DFT-LDA run on monoclinic InBiS2(010) surface (C2/m, #12), 9.3 Å slab finished: electronic density of states near the Fermi level (within about 0.2 eV) = 0.152 states/eV per atom
optB86b-vdW run on trigonal La2PbI2 (P-3m1, #164), nanosheet, 1 ML finished: cleavage energy = 0.23 J/m²
GGA-PBEsol run on trigonal AcScTeO6(11-20) surface (P312, #149), 10.7 Å slab finished: valence band maximum below the vacuum level = 6.61 eV
r2SCAN+rVV10 run on tetragonal MnCo2Sn (P4/mmm, #123), neutral Mn monovacancy, 32-atom host supercell, chemical potentials taken from the elemental phases (remark: doubtful: it includes the strain energy of another functional's geometry) finished: formation energy E_f = 3.33 eV
GGA-PBEsol run on rhombohedral Sr3Au2Al7 (R-3m, #166) finished: heat of formation = -0.42 eV atom⁻¹
GGA-PBEsol run on orthorhombic Rh3AlPt23 (Imm2, #44) finished: electronic density of states near the Fermi level (within about 0.4 eV) = 1.359 states/eV per atom
r²SCAN run on tetragonal Sc3MnNi2(110) surface (P4/mmm, #123), 4.4 Å slab finished: average nearest-neighbor distance = 2.518 Å, z_max − z_min of the slab's atomic positions = 2.369 Å, shortest nearest-neighbor distance = 2.482 Å
DFT-LDA run on Sc3RuGa2Al2Zn (Amm2) (remark: doubtful: it includes the strain energy of another functional's geometry) finished: heat of formation = -0.59 eV atom⁻¹
TASK run on monoclinic KLaSiSe4 (P21, #4), neutral Se monovacancy (site 1 of 4), supercell of 28 atoms finished: calculated widest gap in the density of states around E_F = 2.914 eV, calculated occupied-unoccupied gap = 2.914 eV
r²SCAN run on monoclinic Fe3CoB4 (Cm, #8) (remark: doubtful: it relaxed to a cell whose proportions differ from the given one's by over 8%) finished: K_0 = 265 GPa
r2SCAN+SOC run on tetragonal BaMgAu(101) surface (P4/nmm, #129), 11.9 Å slab finished: work function = 3.36 eV
r²SCAN run on tetragonal Cs3FeBr5 (I4/mcm, #140), substitutional Bi impurity at the Fe site, 1/4 substitution finished: calculated widest gap in the density of states around E_F = 1.455 eV, calculated occupied-unoccupied gap = 0.819 eV
r²SCAN run on Ba2Zn, (110) thin film, film thickness ~12 Å finished: work function = 2.40 eV
r2SCAN+D3(BJ) run on triclinic Ga6Al2N3As5 (P1, #1), substitutional P impurity at the N site (site 2 of 3), 1/6 substitution finished: calculated occupied-unoccupied gap = 0.000 eV
DFT-LDA run on triclinic Cd2SnGeP3As (P1, #1) (remark: doubtful: it includes the strain energy of another functional's geometry) finished: excess enthalpy over a mechanical mixture of C2 Cd2Ge2P3As and C2 Cd2Sn2P3As = 3.458 meV per atom
HLE16 run on scheelite-type cesium pertechnetate(001) surface (I41/a, #88), 3.5 Å slab finished: calculated band-gap energy = 3.65 eV
mBEEF run on scheelite-type barium tungstate (I41/a, #88), substitutional Ir impurity at the W site, 1/4 substitution finished: M_tot per cell = 1 μ_B, maximum local spin moment = 0.419 μ_B
PBEsol+DMFT run on hexagonal Mn3Fe3Ge2 (P-6m2, #187), substitutional As impurity at the Ge site (site 1 of 2), 1/6 substitution finished: largest local d moment surviving at long times in the paramagnet = 2.864 μ_B, maximum short-time (τ = 0) d-shell moment = 3.224 μ_B
rVV10 run on trigonal Li2PtBr6 (P-31m, #162), nanosheet, thickness of 3 layers finished: electron affinity χ = 5.44 eV
WC run on LaFeSi3 (I4mm), neutral La vacancy, 25-atom cell (remark: doubtful: the average over energy may be far from the value at the Fermi level itself, and can even change the other way) finished: electronic density of states near the Fermi level (within about 0.4 eV) = 0.570 states/eV per atom
GGA-PBEsol run on C15 NbCo2 (Fd-3m) finished: unit cell dimension a = 6.651 Å; vs experiment: a = 6.74 Å (Cu2Mg type (C15))
vdW-DF3-opt2 run on tetragonal Nb3B2 (P4/mbm, #127), substitutional Au impurity at the Nb site (6-fold site), 1/18 substitution finished: substitution energy = 3.78 eV
GGA-PBEsol run on orthorhombic PdGa3 (Cmcm, #63) finished: V/N = 16.2 Å³ per atom
HSE run on tetragonal Nb5Cr4Fe(110) surface (P4/mmm, #123), 4.3 Å slab finished: electronic density of states near the Fermi level (within about 0.2 eV) = 0.522 states/eV per atom, spin polarization ratio near the Fermi energy = 17.56 %, maximum local spin moment = 3.092 μ_B